Calculated properties

| crystal | symmetry | method | result |
|---|---|---|---|
| cesium potassium zinc hydride (CsKZnH₄) | Cmcm, no. 63 | r²SCAN shifted to the HSE06 gap | refractive index at 589 nm (along a) 1.72; refractive index at 589 nm (along b) 1.71; refractive index at 589 nm (along c) 1.74 |
| Sc-Zr-Rh compound ScZr₂Rh₉ | P4/mmm, no. 123 | r2SCAN | quadrupole coupling size (Zr) 0.715 MHz; highest NQR line (Zr) 0.215 MHz |